DFT results

(2,4-dimethylpentadienyl)(ethylcyclopentadienyl)ruthenium adsorbed on amorphous Al2O3 with 7.2 OH per nm², coverage 0.90 per nm², intact; HSE06-D3//r²SCAN+rVV10 (remark: not checked against measurements; one small patch, and a learned potential made the glass; the surface is metastable, as it has a lower form); adsorption energy E_ads (negative = exothermic) -1.41 eV
amorphous SiO2 with 4.1 OH per nm², bis(ethylcyclopentadienyl)ruthenium adsorbed on a full inhibitor layer of 1,2,4-triazole (bound by triazole + OH* → C2H2N3* + H2O; 3.4 per nm²), less one molecule per cell,, 1.45 nm² cell, gas at 10 Pa; transition-state theory on rev-vdW-DF2//r²SCAN+rVV10 (remark: not checked against measurements; one patch of a glass that a learned potential made; the slab has a lower form; with estimated vibrations); lg θeq for molecular adsorption at 250 °C, with no reactions considered -7.0
a-InGaZnO (In:Ga:Zn = 2:1:2), In atom (bonded to 5 O; 3.48 Å from the defect) at an O vacancy (charge +2; the missing O was bonded to 2 Ga and 1 Zn; nearest metals Zn at 2.1 Å, Ga at 2.3 Å, Ga at 2.8 Å, Zn at 3.1 Å and In at 3.1 Å); HSE06 on r²SCAN geometries (remark: such values missed their lab check, which had only other elements; a learned potential made the glass); ¹¹⁵In C_Q -187 MHz
gaseous AsOF2, name: difluorooxoarsenic; B2GP-PLYP-D3(BJ)//ωB97X-D3(BJ) (remark: not checked against measurements); IP_vert 12.09 eV; AIE 10.71 eV; vertical electron affinity 3.90 eV; adiabatic electron affinity 4.25 eV; VDE (anion) 4.53 eV
Ga,Ta-codoped polar orthorhombic ZrO2 (Pca2₁) with 12.5% Ga and 12.5% Ta on the cation sites, zero external stress, one Zr24Ga4Ta4O64 SQS supercell, one domain, index 1 for the long axis and 3 for the polar axis, pointing along P relative to fluorite; LDA (remark: not checked against measurements; linear only in small strains; functionals disagree widely); d33 -2.9 pm/V; effective piezoelectric coefficient d33,f of a clamped film along c -5.72 pm/V
cleavage of the Si–Br bond in SiH3-Br by aqueous HF, 1 M etchant, 3 more waters treated explicitly, direct channel with no intermediate adduct, distinct from the lowest-lying path found; LC-ωPBE-D3(BJ)/SMD//B3LYP-D4 (remark: this method missed its lab check); overall free-energy barrier ΔG‡ (25 °C, largest climb from the reactants or any earlier minimum) 29.2 kJ mol⁻¹
Si32P4O74 supercell representing PSG with Si/P = 8, reaction P=O + NH3 → P(NH2)-OH of one molecule with one P=O bond, for a typical P=O bond of 1.46 Å, d(P–O) = 1.46, 1.55, 1.57, 1.57 Å at the attacked P, doubly bonded O coordinated to 1 P; r²SCAN+rVV10 (remark: this method missed its lab check on reaction energies; the glass is a bond-switching model); ΔG_rxn (25 °C, each gas at 1 bar) 1.09 eV; ΔG_rxn (400 °C, each gas at 1 bar) 1.73 eV; ΔG_rxn (900 °C, each gas at 1 bar) 2.54 eV
an adlayer of CH3C on Mo/Si-terminated tetragonal MoSi2(110), 1.25 nm² cell; optB88-vdW//rev-vdW-DF2 (remark: not checked against measurements); E_f per adsorbate at 0.8 nm⁻² (average, referenced to CH4(g) and H2(g)) 0.93 eV; E_f per adsorbate at 3.2 nm⁻² (average, referenced to CH4(g) and H2(g)) 1.13 eV; E_f per adsorbate at 5.6 nm⁻² (average, referenced to CH4(g) and H2(g)) 1.39 eV; E_f per adsorbate at 6.4 nm⁻² (average, referenced to CH4(g) and H2(g)) 1.52 eV; E_f per adsorbate at 7.2 nm⁻² (average, referenced to CH4(g) and H2(g)) 1.71 eV
a-InGaZnO (In:Ga:Zn = 1:3:2), O atom (bonded to 1 In and 2 Ga; 3.07 Å from the defect) at interstitial H (charge -1; as a hydroxyl; nearest metals Zn at 2.6 Å, Ga at 2.6 Å, Ga at 2.7 Å, In at 3.3 Å and In at 3.3 Å); HSE06 on r²SCAN geometries (remark: such values missed their lab check; a learned potential made the glass; metals trap two of the electrons, and in HSE06 such forms are almost never as stable as charge +1; the sign means little, as η is near 1); ¹⁷O quadrupole coupling C_Q (eQV_zz/h) 2.74 MHz
amorphous InGaZnO4 cooled from the melt at 3 K/ps, Zn atom (bonded to 4 O; 3.92 Å from the defect) at an O vacancy (charge 0; the missing O was bonded to 1 In, 1 Ga and 2 Zn; nearest metals Ga at 1.7 Å, Zn at 1.7 Å, In at 2.6 Å, Zn at 2.8 Å and Ga at 3.7 Å); HSE06 on r²SCAN geometries (remark: such values missed their lab check; a learned potential made the glass); ⁶⁷Zn quadrupole coupling constant (C_Q) 23.1 MHz
7-ML MoSe2 with AbA/BcB/CaC/AbA/BcB/CaC/AbA interlayer registry, stacking written from the bottom layer up, anion sites capitalized; rev-vdW-DF2 with spin-orbit coupling (remark: not checked against measurements); Ev(Γ) vs. top-surface vacuum level -5.286 eV; fraction of the VBM state localized on layer 1 from the bottom 0.00 %; fraction of the VBM state localized on layer 2 from the bottom 0.00 %; fraction of the VBM state localized on layer 3 from the bottom 0.00 %; fraction of the VBM state localized on layer 4 from the bottom 5 %; fraction of the VBM state localized on layer 5 from the bottom 25 %
amorphous In-Ga-O with In:Ga = 1:2, Ga atom (bonded to 5 O; 2.44 Å from the defect) at an O vacancy holding two H (charge +2; as one H on metal and a hydroxyl; the missing O was bonded to 4 Ga; nearest metals Ga at 1.8 Å, Ga at 2.0 Å, Ga at 2.2 Å, Ga at 2.2 Å and Ga at 3.3 Å); HSE06 on r²SCAN geometries (remark: such values missed their lab check; a learned potential made the glass); C_Q(⁷¹Ga) 18.8 MHz